Calculated properties

r2SCAN+rVV10 predicts that orthorhombic Pb3 Ra1 Se4 (Cmmm) has an electron effective mass of 0.19 m_e.

r2SCAN+rVV10 gives monoclinic Bi1 Cs1 Pb1 Te3 (P2$_{1}$/m) a nearest neighbours (Pb–Te) of 2.99 Å, a nearest neighbours (Bi–Te) of 3.05 Å and a nearest neighbours (Cs–Te) of 3.75 Å.

r2SCAN+rVV10 predicts that hexagonal Sb4 Y5 (P6$_{3}$/mcm) has a magnetisation of 0.081 T and a spin polarisation at Fermi level of -40 %.

r2SCAN predicts that tetragonal B2 C1 Gd1 Ni2 (I4/mmm) has an interband ε2 (3 eV) of 12 and an interband ε2 (5 eV) of 6.0.